According to ωB97M-V//ωB97X-D3(BJ), gaseous Te(CF3) (name: (trifluoromethyl)tellurium) has an energy change on structural relaxation of the cation after vertical ionization of -0.16 eV and an anion relaxation energy (E_relaxed − E_neutral geometry) of -0.11 eV.

At the ωB97M-V//ωB97X-D3(BJ) level, gaseous Si(NMe2)(OEt) (name: (dimethylamido)(ethoxo)silicon) shows an energy change on structural relaxation of the cation after vertical ionization of -0.58 eV.

According to ωB97M-V//ωB97X-D3(BJ), gaseous Hmmp (name: 1-methoxy-2-methyl-2-propanol) has an energy change on structural relaxation of the cation after vertical ionization of -1.22 eV.

At the ωB97M-V//ωB97X-D3(BJ) level, gaseous Si(NMe2)3(OH) (name: tris(dimethylamino)(hydroxy)silane) shows an energy change on structural relaxation of the cation after vertical ionization of -0.66 eV.